Within PET-OMAD-S (machine-learned potential), CaN2Sn [I-42d, tetragonal] (remark: without LO-TO splitting) is found to have a highest Γ-point phonon frequency of 642 cm^-1.

Within DFT (PBEsol), Co4IrTi [F-43m, cubic] is found to have an average DOS within approximately ±0.2 eV of the Fermi level of 1.228 states/eV per atom, a spin polarization P close to the Fermi level of -58.63 %, a shear modulus (VRH average) of 106.2 GPa, a Hill Young's modulus EH of 278.2 GPa, an elastic constant C11 of 373.7 GPa and an elastic constant C12 of 179.9 GPa.

Within HSE06 hybrid DFT, CuFeGa2Ir2Ti2 [P-4m2, tetragonal] is found to have an E_form of -0.6 eV per atom.

Within r2SCAN meta-GGA, SrCu4P2 [R-3m] is found to have an atomic volume of 16 Å3/atom.

Within r2SCAN meta-GGA, Ga2AlB2P5 [Cm] is found to have a min. optical phonon freq. at Γ (imag. as negative) of 97.11 cm^-1.

Within optB88-vdW, nitrogen [C2221, orthorhombic] (under an applied pressure of 3 GPa) is found to have a min. optical phonon freq. at Γ (imag. as negative) of 60.38 cm^-1.

Ag3Cu3O2 [P1, triclinic] was studied in DFT (PBEsol), where its E_form equals -0.1 eV per atom.

Within PET-OMat-S (machine-learned potential), FeV2 [C2/c, monoclinic] (lattice fixed to that of Mn2Fe) is found to have a min. optical phonon freq. at Γ (imag. as negative) of -99.54 cm^-1.